We ran r²SCAN on Cu₅Sn₄ [Imm2, no. 44] and found that its modulus of elasticity in shear is 39 GPa and its modulus of elasticity in tension is 103 GPa. When a neutral O vacancy (V(O)) in NiCr₃Ru₄(BO₃)₈ [P1̄, no. 2] (oxygen-rich environment) is calculated with r²SCAN, the defect formation enthalpy ΔHf is 5.40 eV. We ran r²SCAN+rVV10 on a neutral Te vacancy (V(Te)) in Ca₇Mg₂Sb₂Te₆ [P3̄m1, no. 164] and found that its vacancy-induced change in total magnetic moment is 0.00 μ_B. When Ga₁₂SbAs₂P₉ [Cm, no. 8] is calculated with r²SCAN+rVV10, the formation enthalpy is -0.44 eV/atom. We ran r²SCAN on Ti19Ge4N16 [R-3m] and found that its mean specific surface energy of the Wulff polyhedron is 1.62 J/m^2, its dominant facet family's share of the equilibrium crystal shape (ECS) area is 43 %, its flatness of the Wulff polyhedron is 1.92, its elongation of the equilibrium crystal shape is 1, its Wadell sphericity of the Wulff polyhedron is 0.85 and its formation energy ΔEf for a 5 nm crystallite is -1.527 eV/atom. We ran r²SCAN+rVV10 on Ra₃Pb₆Te₂Se₇ (21̄1̄1) [P3̄1m, no. 162] and found that its surface formation energy is 0.43 J/m^2. When Ti₉N₇ [P1̄, no. 2] is calculated with r²SCAN, the bulk modulus B is 236 GPa. When Zr₄CN₃ [R3̄m, no. 166] is calculated with r²SCAN, the modulus of elasticity in shear is 167 GPa and the modulus of elasticity in tension is 410 GPa.